DFT results

clean Mo(110) surface, surface Mo atom (bonded to 10 Mo, and to 2 C and Ru of the adsorbate; 0.1 Å above the adsorbate-free surface's top heavy atom; one of 2 alike) beside intact adsorbed (2,4-dimethylpentadienyl)(ethylcyclopentadienyl)ruthenium, θ = 0.89 nm⁻² by r²SCAN ΔSCF on r²SCAN+rVV10 geometries (remark: its lab check passed, but had no case like this; partly dissociated, with a bond stretched by over 18%) -> molybdenum 3d5/2 electron binding energy below the Fermi level after calibration against a single experimental peak 227.90 eV, Mo 3d5/2 CLS relative to the substrate component 0.00 eV, Mo 3d5/2 CLS in the initial-state approximation, relative to the substrate peak 0.02 eV, final-state contribution to the Mo 3d5/2 core-level shift relative to the substrate peak -0.02 eV